C15 HfCr₂ was studied in r2SCAN+rVV10, where its formation energy equals 0.08 eV/atom.